DFT results

Within r2SCANh, La16TbIr15O48 [P1] is found to have an average volume per atom of 12.8 Å^3/atom.
Within DFT-r2SCAN, Y6Cu23 [Fm-3m] is found to have an average volume per atom of 15.1 Å^3/atom.
CsB2C12 [P6/m] was studied in DFT-r2SCAN, where its ΔEf equals -0.03 eV/atom.
Within DFT-PBEsol, the (041) WSi2 surface [C2/m] is found to have a surface energy γ of 2.30 J/m2.